DFT results

Task: estimate the GGA-PBE result for Li4NbO4 (space group I4/m, #87) (+3% uniaxial strain parallel to [100]).
Answer: E_strain 2.223 meV/atom and applied uniaxial stress (σ > 0 for tension) 2.200 GPa

Task: estimate the GGA-PBE result for AlN (space group F-43m, #216) (-2% uniaxial strain parallel to [001]).
Answer: E_strain 2.327 meV/atom and applied uniaxial stress (σ > 0 for tension) -3.324 GPa

Q: What does PET-MAD-S 1.6 (machine-learned potential) give for Ta2Nb3VN6 (space group P3m1, #156) (uniaxial strain ∥ [1-100]: +3%, transverse dimensions constant)?
A: The E_strain is 15.74 meV/atom and the applied uniaxial stress (σ > 0 for tension) is 15.43 GPa.

Task: estimate the AM05 result for ordered Ga0.5Al0.5As (space group P3m1, #156) (+2% equibiaxial strain in (0001), other strain components zero).
Answer: E_strain 9.044 meV/atom and avg. in-plane stress (+ = tension) 3.154 GPa

Q: What does PET-OMat-S (machine-learned potential) give for FeNiB2 (space group Pmc21) (-0.8% uniaxial strain along [010])?
A: The E_strain is 0.567 meV/atom and the applied uniaxial stress (σ > 0 for tension) is -2.850 GPa.

Q: What does optB88-vdW give for ordered Hg0.5Zn0.5Se (space group P3m1, #156) (+2.4% uniaxial strain parallel to [1-100])?
A: The E_strain is 1.873 meV/atom and the applied uniaxial stress (σ > 0 for tension) is 1.002 GPa.

Task: estimate the PET-OMAD-S (machine-learned potential) result for BiNbTe4 (space group Imma, #74) (+1% equibiaxial strain in (010), other strain components zero).
Answer: E_strain 1.025 meV/atom and avg. in-plane stress (+ = tension) 0.483 GPa

Task: estimate the r2SCAN+rVV10 result for hexagonal Ge2Bi2Te5 (under biaxial strain of -1.5% in the (0001) plane).
Answer: E_strain 3.772 meV/atom and avg. in-plane stress (+ = tension) -1.268 GPa

Task: estimate the PET-OMAD-S (machine-learned potential) result for Ag3CuAl8 (space group C222, #21) (under biaxial strain of +0.8% in the (001) plane).
Answer: E_strain 0.727 meV/atom and avg. in-plane stress (+ = tension) 0.860 GPa

Task: estimate the PET-OMAD-S (machine-learned potential) result for BaCuF4 (space group Cmc21) (-3% uniaxial strain along [001]).
Answer: E_strain 2.518 meV/atom and applied uniaxial stress (σ > 0 for tension) -1.970 GPa

Task: estimate the PET-MAD-S 1.6 (machine-learned potential) result for ordered Ga0.875Al0.125Sb (space group Pmm2, #25) (under biaxial strain of -2.4% in the (001) plane).
Answer: E_strain 8.159 meV/atom and avg. in-plane stress (+ = tension) -1.957 GPa

Task: estimate the PBE+D3(BJ) result for GaNbS4 (space group P2/m) (-1.5% biaxial strain in the (100) plane).
Answer: E_strain 4.918 meV/atom and avg. in-plane stress (+ = tension) -2.484 GPa

Q: What does MACE-MPA-0 (machine-learned potential) give for InScO3 (space group P63/mmc) (+0.75% biaxial strain in the (0001) plane)?
A: The E_strain is 1.404 meV/atom and the avg. in-plane stress (+ = tension) is 2.244 GPa.

Q: What does GGA-PBE give for rhombohedral BaTiO3 (space group R3m, #160) (-1.5% uniaxial strain parallel to [0001])?
A: The E_strain is 2.107 meV/atom and the applied uniaxial stress (σ > 0 for tension) is -3.110 GPa.

Q: What does SevenNet-0+D3(BJ) (machine-learned potential) give for ordered Ga0.75Al0.25N (space group P-43m, #215) (-0.5% uniaxial strain parallel to [111])?
A: The E_strain is 0.292 meV/atom and the applied uniaxial stress (σ > 0 for tension) is -1.677 GPa.

Task: estimate the SevenNet-0 (machine-learned potential) result for La4BiSb3 (space group Pm-3m, #221) (-1.5% uniaxial strain parallel to [001]).
Answer: E_strain 2.675 meV/atom and applied uniaxial stress (σ > 0 for tension) -1.644 GPa

Q: What does r²SCAN give for Ag3In2Sn (space group P4/mmm) (+2.25% uniaxial strain along [100]) (remark: doubtful)?
A: The E_strain is 1.177 meV/atom.

Q: What does GGA-PBEsol give for SrSnO3 (space group R-3, #148) (-3% uniaxial strain parallel to [0001])?
A: The E_strain is 5.300 meV/atom and the applied uniaxial stress (σ > 0 for tension) is -3.698 GPa.

Task: estimate the CHGNet 0.3.0 (machine-learned potential) result for NaMgBO3 (space group C2/c, #15) (-0.5% uniaxial strain parallel to [100]).
Answer: E_strain 0.092 meV/atom and applied uniaxial stress (σ > 0 for tension) -0.675 GPa

Task: estimate the GGA-PBEsol result for PtNi5Ge2Si4 (space group Pm) (+3% biaxial strain in the (010) plane, other dimensions held) (remark: doubtful).
Answer: E_strain 25.48 meV/atom

Task: estimate the rigid-ion Morse (force field) result for Mg2ZnO3 (space group Immm, #71) (under biaxial strain of +3% in the (001) plane).
Answer: E_strain 17.51 meV/atom and avg. in-plane stress (+ = tension) 9.577 GPa

Q: What does PET-OMat-S (machine-learned potential) give for Cd5ZnSSe5 (space group Cm, #8) (uniaxial strain ∥ [010]: +2.4%, transverse dimensions constant)?
A: The E_strain is 3.597 meV/atom and the applied uniaxial stress (σ > 0 for tension) is 1.680 GPa.

Task: estimate the PET-MAD-S 1.6 (machine-learned potential) result for NbVN2 (space group P3m1, #156) (+1% uniaxial strain parallel to [1-100]).
Answer: E_strain 0.357 meV/atom and applied uniaxial stress (σ > 0 for tension) 1.140 GPa

Task: estimate the rigid-ion Morse (force field) result for ordered Ba0.5Sr0.5TiO3 (space group Fm-3m, #225) (under biaxial strain of +3% in the (001) plane).
Answer: E_strain 14.68 meV/atom and avg. in-plane stress (+ = tension) 6.025 GPa

Q: What does PET-OMat-S (machine-learned potential) give for ordered IrPtGe0.5Si1.5 (space group Pm, #6) (under biaxial strain of +1% in the (001) plane)?
A: The E_strain is 2.636 meV/atom and the avg. in-plane stress (+ = tension) is 2.755 GPa.

Q: What does GGA-PBEsol give for ordered In0.5GaAl0.5Se3 (space group R3, #146) (under biaxial strain of +2.4% in the (0001) plane)?
A: The E_strain is 10.87 meV/atom and the avg. in-plane stress (+ = tension) is 3.244 GPa.

Q: What does SevenNet-0+D3(BJ) (machine-learned potential) give for GaB5N6 (space group P-62m, #189) (-2.4% equibiaxial strain in (11-20), other strain components zero) (remark: doubtful: it relaxed to a cell whose proportions differ from the given one's by over 8%)?
A: The E_strain is 12.91 meV/atom and the avg. in-plane stress (+ = tension) is -8.662 GPa.

Q: What does GFN1-xTB (tight binding) give for Bi3SbTe6 (space group R3m, #160) (under biaxial strain of -1% in the (0001) plane)?
A: The E_strain is 1.100 meV/atom and the avg. in-plane stress (+ = tension) is -0.585 GPa.

Q: What does GGA-PBEsol give for ordered ScIn0.5Ga0.5O3 (space group P-3m1, #164) (under biaxial strain of +1% in the (0001) plane)?
A: The E_strain is 2.742 meV/atom and the avg. in-plane stress (+ = tension) is 3.834 GPa.

Task: estimate the MACE-MPA-0 (machine-learned potential) result for zinc-blende GaAs (space group F-43m) (-1% biaxial strain in the (110) plane).
Answer: E_strain 1.985 meV/atom and avg. in-plane stress (+ = tension) -1.362 GPa

Task: estimate the GGA-PBEsol result for Au2In3Sb (space group R3m, #160) (-2.25% equibiaxial strain in (0001), other strain components zero) (remark: doubtful).
Answer: E_strain 13.46 meV/atom

Q: What does GGA-PBE give for MgAl3 (space group Cmmm, #65) (+3% equibiaxial strain in (001), other strain components zero) (remark: doubtful)?
A: The E_strain is 13.93 meV/atom.